First-principles data

Task: estimate the PBE+D3(BJ) result for SiGe3O8 (space group Immm) (under biaxial strain of +3% in the (001) plane, other dimensions fixed).
Answer: energy relative to the unstrained cell 31.59 meV/atom and mean in-plane stress, positive in tension 16.87 GPa

Task: estimate the MACE-MPA-0 (machine-learned potential) result for TaNb3As2Bi2 (space group Pmm2) (+1.5% uniaxial strain along [001]).
Answer: energy relative to the unstrained cell 1.005 meV/atom and uniaxial stress, positive in tension 1.048 GPa

Task: estimate the MACE-MPA-0 (machine-learned potential) result for CrTiN2 (space group P4/mmm) (+3.6% uniaxial strain parallel to [001]).
Answer: energy relative to the unstrained cell 11.12 meV/atom and uniaxial stress, positive in tension 10.38 GPa

Q: What does DFT-PBE give for ScB2N3 (space group Cm) (+1.5% biaxial strain in the (001) plane)?
A: The energy relative to the unstrained cell is 3.844 meV/atom and the mean in-plane stress, positive in tension is 4.838 GPa.

Task: estimate the rev-vdW-DF2 result for O3-NaScO2 (space group R-3m) (+1.5% biaxial strain in the (0001) plane).
Answer: energy relative to the unstrained cell 5.119 meV/atom and mean in-plane stress, positive in tension 4.576 GPa

Q: What does MACE-MPA-0+D3(BJ) (machine-learned potential) give for WSeTe (space group P-6m2) ((0001) biaxial strain, ε = -1.5%)?
A: The energy relative to the unstrained cell is 5.151 meV/atom and the mean in-plane stress, positive in tension is -2.446 GPa.

Task: estimate the PET-OMAD-S+D3(BJ) (machine-learned potential) result for NaCl-type NaI ((111) biaxial strain, ε = -1%).
Answer: energy relative to the unstrained cell 0.583 meV/atom and mean in-plane stress, positive in tension -0.304 GPa

Q: What does DFT-PBEsol give for MnFePtNi (space group P4mm) (under biaxial strain of -2.4% in the (110) plane, other dimensions fixed) (remark: doubtful)?
A: The energy relative to the unstrained cell is 21.84 meV/atom.

Q: What does DFT-PBEsol give for KLaSn2O6 (space group P4/mmm) (-1.5% uniaxial strain parallel to [001])?
A: The energy relative to the unstrained cell is 2.664 meV/atom and the uniaxial stress, positive in tension is -4.109 GPa.

Task: estimate the PBE+D3(BJ) result for WSSe (space group P-6m2) ((0001) biaxial strain, ε = -2%).
Answer: energy relative to the unstrained cell 12.81 meV/atom and mean in-plane stress, positive in tension -5.704 GPa

Task: estimate the PET-MAD-S 1.6 (machine-learned potential) result for MgV2O6 (space group C2/m) (uniaxial [100] strain of +1.6%, laterally clamped).
Answer: energy relative to the unstrained cell 0.811 meV/atom and uniaxial stress, positive in tension 1.163 GPa

Q: What does PET-OMat-S (machine-learned potential) give for Pb2ZrTiO6 (space group P4mm) ((001) biaxial strain, ε = -1.5%)?
A: The energy relative to the unstrained cell is 2.208 meV/atom and the mean in-plane stress, positive in tension is -1.411 GPa.

Task: estimate the DFT-PBE result for ferroelectric LiNbO3 (space group R3c) (-1.2% biaxial strain in the (11-20) plane).
Answer: energy relative to the unstrained cell 2.411 meV/atom and mean in-plane stress, positive in tension -2.828 GPa

Task: estimate the DFT-r2SCAN result for Sc2In3AlN6 (space group Pm) (uniaxial [100] strain of +2%, laterally clamped).
Answer: energy relative to the unstrained cell 4.910 meV/atom and uniaxial stress, positive in tension 7.089 GPa

Q: What does DFT-PBE give for MgSnGe2Sb4 (space group Cm) (-3% uniaxial strain along [010]) (remark: doubtful)?
A: The energy relative to the unstrained cell is 8.261 meV/atom.

Task: estimate the PET-OMat-S (machine-learned potential) result for MnCu7Sb4 (space group Amm2) (-1% uniaxial strain parallel to [001]).
Answer: energy relative to the unstrained cell 0.570 meV/atom and uniaxial stress, positive in tension -1.094 GPa